Computed values

LAK on r2SCAN geometries gives an O atom (bonded to 2 In, 1 Ga and 1 Zn; 2.69 Å from the defect) at an O vacancy holding two H (charge +2; as one H on metal and a hydroxyl; the missing O was bonded to 2 In, 1 Ga and 1 Zn; nearest metals Ga at 1.9 Å, In at 2.2 Å, In at 2.6 Å, Zn at 2.6 Å and Zn at 3.5 Å) in a-InGaZnO4 (low density, 4.75 g/cc) (remark: such values missed their lab check; a learned potential made the glass; the sign means little, as η is near 1) a ¹⁷O quadrupole coupling C_Q (eQV_zz/h) of -3.04 MHz.